crystal; space group; method; result
CrCo₂Si; Fm3̄m, No. 225; r²SCAN; "Im ε_inter at ħω = 3 eV 28; Im ε_inter at ħω = 5 eV 9.2"
Sc₄BiN₂S; P6̄m2, No. 187; r²SCAN; "Im ε_inter at ħω = 0.5 eV 28; Im ε_inter at ħω = 0.75 eV 41; Im ε_inter at ħω = 1 eV 40; Im ε_inter at ħω = 1.25 eV 22; Im ε_inter at ħω = 1.5 eV 15; Im ε_inter at ħω = 2 eV 8.3"
ordered Sc₂PdIn₀.₅Ga₀.₅; R3̄m, No. 166; r²SCAN; "Im ε_inter at ħω = 0.5 eV 24; Im ε_inter at ħω = 0.75 eV 10; Im ε_inter at ħω = 1 eV 8.3; Im ε_inter at ħω = 1.25 eV 8.9; Im ε_inter at ħω = 1.5 eV 8.9; Im ε_inter at ħω = 2 eV 8.9"
NbCo4Ag; F-43m; r²SCAN; "Im ε_inter at ħω = 3 eV 19; Im ε_inter at ħω = 5 eV 8.6"
SnGa₅In₄; P4/nmm, No. 129; r²SCAN; "Im ε_inter at ħω = 0.5 eV 170; Im ε_inter at ħω = 0.75 eV 105; Im ε_inter at ħω = 1 eV 95; Im ε_inter at ħω = 1.25 eV 69; Im ε_inter at ħω = 1.5 eV 52; Im ε_inter at ħω = 2 eV 25"
PdYAsO; P4/nmm, No. 129; r²SCAN; "Im ε_inter at ħω = 0.5 eV 12; Im ε_inter at ħω = 0.75 eV 15; Im ε_inter at ħω = 1 eV 8.4; Im ε_inter at ħω = 1.25 eV 2.9; Im ε_inter at ħω = 1.5 eV 1.2; Im ε_inter at ħω = 2 eV 0.97"
InY₅Te₄; I4/m, No. 87; r²SCAN+rVV10; "Im ε_inter at ħω = 3 eV 5.8; Im ε_inter at ħω = 5 eV 7.7"
Sn₂RhMg₃; Immm, No. 71; r²SCAN; "Im ε_inter at ħω = 0.5 eV 38; Im ε_inter at ħω = 0.75 eV 32; Im ε_inter at ħω = 1 eV 25; Im ε_inter at ħω = 1.25 eV 22; Im ε_inter at ħω = 1.5 eV 16; Im ε_inter at ħω = 2 eV 15"
Pd₁₁Zr₉; I4/m, No. 87; r²SCAN; "Im ε_inter at ħω = 0.5 eV 97; Im ε_inter at ħω = 0.75 eV 55; Im ε_inter at ħω = 1 eV 40; Im ε_inter at ħω = 1.25 eV 28; Im ε_inter at ħω = 1.5 eV 20; Im ε_inter at ħω = 2 eV 14"
AuPd₂Ba₂; Immm, No. 71; r²SCAN; "Im ε_inter at ħω = 0.5 eV 19; Im ε_inter at ħω = 0.75 eV 23; Im ε_inter at ħω = 1 eV 22; Im ε_inter at ħω = 1.25 eV 16; Im ε_inter at ħω = 1.5 eV 13; Im ε_inter at ħω = 2 eV 12"
SnIrLa₂; P2₁/m, No. 11; r²SCAN; "Im ε_inter at ħω = 3 eV 15; Im ε_inter at ħω = 5 eV 9.4"
ScHf2Al2; P4/mbm; r²SCAN; "Im ε_inter at ħω = 0.5 eV 45; Im ε_inter at ħω = 0.75 eV 29; Im ε_inter at ħω = 1 eV 25; Im ε_inter at ħω = 1.25 eV 26; Im ε_inter at ħω = 1.5 eV 19; Im ε_inter at ħω = 2 eV 12"
Bi₂AgLa; P4/nmm, No. 129; r²SCAN+rVV10; "Im ε_inter at ħω = 0.5 eV 29; Im ε_inter at ħω = 0.75 eV 12; Im ε_inter at ħω = 1 eV 10; Im ε_inter at ħω = 1.25 eV 11; Im ε_inter at ħω = 1.5 eV 14; Im ε_inter at ħω = 2 eV 21"
GaFeIr₂; Fm3̄m, No. 225; r²SCAN; "Im ε_inter at ħω = 3 eV 22; Im ε_inter at ħω = 5 eV 8.7"
Au₂IrLa₃; C2/m, No. 12; r²SCAN; "Im ε_inter at ħω = 3 eV 10; Im ε_inter at ħω = 5 eV 7.7"
Au₅Pt; C2/m, No. 12; r²SCAN; "Im ε_inter at ħω = 0.5 eV 32; Im ε_inter at ħω = 0.75 eV 23; Im ε_inter at ħω = 1 eV 23; Im ε_inter at ħω = 1.25 eV 17; Im ε_inter at ħω = 1.5 eV 15; Im ε_inter at ħω = 2 eV 12"
In₃AuPt₂Y₃; P6̄2m, No. 189; r²SCAN; "Im ε_inter at ħω = 3 eV 14; Im ε_inter at ħω = 5 eV 6.9"
Bi₃InAg₄Sr₂; P4̄m2, No. 115; r²SCAN+rVV10; "Im ε_inter at ħω = 3 eV 15; Im ε_inter at ħω = 5 eV 5.2"
SnGa₂Zn₂; I4/mmm, No. 139; r²SCAN; "Im ε_inter at ħω = 3 eV 9.0; Im ε_inter at ħω = 5 eV 2.0"
Au₅Ag₂Mg₂; P1̄, No. 2; r²SCAN; "Im ε_inter at ħω = 0.5 eV 95; Im ε_inter at ħω = 0.75 eV 57; Im ε_inter at ħω = 1 eV 42; Im ε_inter at ħω = 1.25 eV 20; Im ε_inter at ħω = 1.5 eV 11; Im ε_inter at ħω = 2 eV 6.4"
Al₉Co₂La; I4₁/amd, No. 141; r²SCAN; "Im ε_inter at ħω = 0.5 eV 90; Im ε_inter at ħω = 0.75 eV 54; Im ε_inter at ħω = 1 eV 46; Im ε_inter at ħω = 1.25 eV 38; Im ε_inter at ħω = 1.5 eV 32; Im ε_inter at ħω = 2 eV 28"
Zn₆Cu₈Rh; R3̄, No. 148; r²SCAN; "Im ε_inter at ħω = 0.5 eV 113; Im ε_inter at ħω = 0.75 eV 63; Im ε_inter at ħω = 1 eV 34; Im ε_inter at ħω = 1.25 eV 24; Im ε_inter at ħω = 1.5 eV 20; Im ε_inter at ħω = 2 eV 15"
Ga₄Co₅Mn; P4/mmm, No. 123; r²SCAN; "Im ε_inter at ħω = 0.5 eV 35; Im ε_inter at ħω = 0.75 eV 27; Im ε_inter at ħω = 1 eV 23; Im ε_inter at ħω = 1.25 eV 23; Im ε_inter at ħω = 1.5 eV 20; Im ε_inter at ħω = 2 eV 16"
ZnCu₂Y₂; Immm, No. 71; r²SCAN; "Im ε_inter at ħω = 3 eV 4.6; Im ε_inter at ħω = 5 eV 6.2"
MgNiSb; Pnma; r²SCAN; "Im ε_inter at ħω = 0.5 eV 25; Im ε_inter at ħω = 0.75 eV 24; Im ε_inter at ħω = 1 eV 14; Im ε_inter at ħω = 1.25 eV 13; Im ε_inter at ħω = 1.5 eV 11; Im ε_inter at ħω = 2 eV 10"
ThCr2Si2-type Co₂ScSi₂; -; r²SCAN; "Im ε_inter at ħω = 3 eV 14; Im ε_inter at ħω = 5 eV 7.3"
Al₁₁Ga₃; Immm, No. 71; r²SCAN; "Im ε_inter at ħω = 3 eV 8.6; Im ε_inter at ħω = 5 eV 1.6"
ScRhIr6; Fm-3m; r²SCAN; "Im ε_inter at ħω = 0.5 eV 172; Im ε_inter at ħω = 0.75 eV 113; Im ε_inter at ħω = 1 eV 60; Im ε_inter at ħω = 1.25 eV 54; Im ε_inter at ħω = 1.5 eV 41; Im ε_inter at ħω = 2 eV 32"
GaSr₂GeAs; P2₁/m, No. 11; r²SCAN+rVV10; "Im ε_inter at ħω = 0.5 eV 0.02; Im ε_inter at ħω = 0.75 eV 0.52; Im ε_inter at ħω = 1 eV 8.6; Im ε_inter at ħω = 1.25 eV 15; Im ε_inter at ħω = 1.5 eV 13; Im ε_inter at ħω = 2 eV 9.7"
Cu₃BaSe₃; Pm3̄n, No. 223; r²SCAN; "Im ε_inter at ħω = 3 eV 7.7; Im ε_inter at ħω = 5 eV 5.1"
Al₂Au₂La; P4/nmm, No. 129; r²SCAN; "Im ε_inter at ħω = 0.5 eV 53; Im ε_inter at ħω = 0.75 eV 32; Im ε_inter at ħω = 1 eV 31; Im ε_inter at ħω = 1.25 eV 24; Im ε_inter at ħω = 1.5 eV 18; Im ε_inter at ħω = 2 eV 12"
Ca2Rh3Ga; R-3m; r²SCAN; "Im ε_inter at ħω = 0.5 eV 55; Im ε_inter at ħω = 0.75 eV 53; Im ε_inter at ħω = 1 eV 45; Im ε_inter at ħω = 1.25 eV 35; Im ε_inter at ħω = 1.5 eV 24; Im ε_inter at ħω = 2 eV 22"